{"formula": "RhPt3Sn", "sg": "Cmcm, no. 63", "xc": "r²SCAN", "Rh spin moment magnitude (with SOC) [μB]": 0.23, "net spin magnetic moment including spin–orbit interaction [μB per formula unit]": 0.41}
{"formula": "MgNi2IrO6", "sg": "R3, no. 146", "xc": "r²SCAN", "magnetic ordering (Curie) temperature [K]": 314, "mean-field ordering temperature [K]": 474, "Θ_CW [K]": -575, "magnon bandwidth [meV]": 171, "spin-wave stiffness constant D [meV Å²]": 1120, "exchange stiffness parameter [pJ/m]": 4.4}
{"formula": "NbOCl3 (niobium(V) oxychloride)", "sg": "P-421m, no. 113", "xc": "r²SCAN+rVV10", "computed lowest direct bandgap [eV]": 3.22}
{"formula": "TaCoIr2", "sg": "P4/mmm, no. 123", "xc": "r²SCAN", "volume per atom [A^3/atom]": 14}